Simulation summary

| Crystal | Case | Functional | Remark | Energy change on moving the atom from the ninth layer to the top layer [eV] | E_seg, 9th → 3rd layer, under a dimer row (negative if favorable) [eV] | Energy change on moving the atom from the ninth to the fourth layer, beneath a dimer row [eV] |
|---|---|---|---|---|---|---|
| clean Si(001)-2×1, calculated in a cell of four dimers | neutral Te atom on Si's site, 1.18 nm² cell | RPBE//r2SCAN+rVV10 | r2SCAN+rVV10 missed its lab check; includes a rearrangement of the surface | -3.34 | -0.78 | -1.33 |